Calculated properties

| crystal | space group | system | theory | average volume per atom [Å³/atom] |
|---|---|---|---|---|
| Co3Fe2 | P3m1, #156 | -1% uniaxial strain along [0001] | CHGNet 0.3.0 (machine-learned potential) | 10.8 |